r²SCAN predicts that Ge3C2S2 (space group P3) (+3% biaxial strain in the (0001) plane) has a strain energy E$_s$ of 3.598 meV atom⁻¹, an average in-plane stress (tensile positive) of 0.976 GPa and a DOS within ~0.4 eV of E$_F$ of 0.152 states/eV per atom.

r²SCAN predicts that Ti6FeTeS (space group P-6) (on the lattice of Zr6FeTeS) has a DOS within ~0.2 eV of E$_F$ of 1.216 states/eV per atom.

rSCAN gives Ba$_2$TaRuO$_6$ (space group P4/mmm) a volume per atom of 13 Å3/atom.

GGA-PBEsol gives CuCr2O3 (space group C2/m) a net magnetization of 0.2 μ_B/atom.